the reaction TiCl4(g) + Si2Cl6(g) + 5 H2(g) → TiSi2(s) + 10 HCl(g) by ωB97M-V with measured sublimation enthalpies and rev-vdW-DF2's formation energy of the solid (remark: this method missed its lab check) => ΔH$_{rxn}$(298 K) 6.34 eV